{"formula": "monoclinic ZrO2(-111) hydroxylated to 4.5 bridged OH groups/nm²", "case": "surface Zr atom (bonded to 7 O; 1.6 Å below the adsorbate-free surface's top heavy atom) beside reacted HCOOH (split into CHO2 (on Zr) and H (on O)), surface coverage 0.75 nm⁻²", "xc": "HSE06 ΔSCF on r2SCAN+rVV10 geometries", "remark": "its lab check passed, but had no case like this; its calibration, in a metal, may not carry over; other products may be lower; less sure for a transition metal in a compound", "Zr 3d5/2 binding energy (referenced to the vacuum level of the adsorbate-free surface, calibrated to one measured line) [eV]": 185.90}